the reaction cyclo[CCH2CHCHCCHCHCH]* + O* → cyclo[CCHCHCHCCHCHCH]* + OH* on Rh(100); harmonic transition-state theory on RPBE//rev-vdW-DF2; log10 of the forward rate coefficient in s⁻¹ per surface site at 200 °C, for unit coverages of the reactants: 5.2; log10 of the forward rate coefficient in s⁻¹ per surface site at 300 °C, for unit coverages of the reactants: 6.6; log10 of the forward rate coefficient in s⁻¹ per surface site at 400 °C, for unit coverages of the reactants: 7.6; log10(k_rev/s⁻¹) at 300 °C, per site at unit coverages: 4.8